Calculated properties

r2SCAN+rVV10 run on Si- and Ce-codoped o-Hf0.5Zr0.5O2 (Pca2₁), Si at 3.12% and Ce at 3.12% of the cation sublattice, stress-free, one quasi-random Hf15Zr15SiCeO64 cell, lowest unconstrained path found for polarization reversal in 32 formula units finished: average volume per cation in the transition-state structure = 33.77 Å³, calculated VBM–CBM gap (at the transition state) = 2.49 eV
r2SCAN+rVV10 run on wurtzite-type GaN with calcium substituted on 16.7% and silicon on 16.7% of the cation sites, (0001) film at 0% biaxial strain, one quasi-random Ga32Ca8Si8N48 cell, lowest unconstrained path found for polarization reversal in 48 formula units finished: average volume per cation in the transition-state structure = 23.77 Å³, ratio of lattice constants c/a at the transition state = 1.624, calculated VBM–CBM gap (at the transition state) = 1.76 eV
r2SCAN+rVV10 run on Mn-substituted wurtzite ZnO (8.33% cation-site substitution), stress-free, one quasi-random Zn44Mn4O48 cell, uniform polarization reversal through the layered hexagonal structure finished: average volume per cation in the transition-state structure = 22.62 Å³, ratio of lattice constants c/a at the transition state = 1.298
r2SCAN+rVV10 run on Al- and V-codoped o-ZrO2 (Pca2₁), Al at 3.12% and V at 3.12% of the cation sublattice, stress-free, one quasi-random Zr30AlVO64 cell, uniform polarization reversal with oxygen crossing the cation planes, through Pbcm finished: average volume per cation in the transition-state structure = 32.71 Å³, calculated VBM–CBM gap (at the transition state) = 1.98 eV
r2SCAN+rVV10 run on layered hexagonal (held flat) AlN with Ca on 4.17% of the cation sites and Ge on 4.17% of the cation sites, stress-free, one quasi-random Al44Ca2Ge2N48 cell finished: cell volume normalized per cation site = 19.95 Å³, lattice constant ratio (c/a) = 1.262
r2SCAN+rVV10 run on polar orthorhombic (Pca21) HfO2 with Y on 12.5% of the cation sites and compensating vacancies on 3.12% of the O sites, with the dopants clustered on neighbouring sites, stress-free, Hf28Y4O62 cell, uniform polarization reversal with the polar and spacer layers swapping roles finished: average volume per cation in the transition-state structure = 33.92 Å³, calculated VBM–CBM gap (at the transition state) = 4.35 eV
r2SCAN+rVV10 run on wurtzite-type AlN with calcium substituted on 8.33% and zirconium on 8.33% of the cation sites, (0001) film at +2% biaxial strain, one quasi-random Al40Ca4Zr4N48 cell, uniform polarization reversal through the layered hexagonal structure finished: average volume per cation in the transition-state structure = 20.63 Å³, ratio of lattice constants c/a at the transition state = 1.362, calculated VBM–CBM gap (at the transition state) = 1.90 eV
r2SCAN+rVV10 run on polar orthorhombic (Pca21) HfO2 with Gd on 6.25% of the cation sites and compensating vacancies on 1.56% of the O sites, clamped to the polar phase's (001) plane at 0% biaxial strain, in its own lowest orientation, one quasi-random Hf30Gd2O63 cell finished: cell volume normalized per cation site = 33.56 Å³, (σ_xx + σ_yy)/2 with z along the plane normal, tensile positive = 0.0 GPa
r2SCAN+rVV10 run on antipolar orthorhombic (Pbca) HfO2 with Gd on 12.5% of the cation sites, Si on 6.25% of the cation sites and compensating vacancies on 3.12% of the O sites, stress-free, one quasi-random Hf26Gd4Si2O62 cell finished: cell volume normalized per cation site = 33.60 Å³
r2SCAN+rVV10 run on oxygen-deficient ferroelectric o-phase ZrO2 (Pca2_1), uncompensated, O-site vacancy fraction 1.56%, clamped to the polar phase's (111) plane at +2% biaxial strain, in its own lowest orientation, Zr32O63 cell finished: cell volume normalized per cation site = 34.62 Å³, (σ_xx + σ_yy)/2 with z along the plane normal, tensile positive = 6.2 GPa
r2SCAN+rVV10 run on Ca- and Mo-codoped o-HfO2 (Pca2₁), Ca at 3.12% and Mo at 3.12% of the cation sublattice, stress-free, one quasi-random Hf30CaMoO64 cell, uniform polarization reversal with oxygen crossing the cation planes, through Pbcm finished: average volume per cation in the transition-state structure = 32.44 Å³, calculated VBM–CBM gap (at the transition state) = 2.08 eV
r2SCAN+rVV10 run on wurtzite-type AlN with gallium substituted on 4.17% and yttrium on 4.17% of the cation sites, stress-free, one quasi-random Al44Ga2Y2N48 cell, lowest unconstrained path found for polarization reversal in 48 formula units finished: average volume per cation in the transition-state structure = 21.74 Å³, ratio of lattice constants c/a at the transition state = 1.605, calculated VBM–CBM gap (at the transition state) = 3.92 eV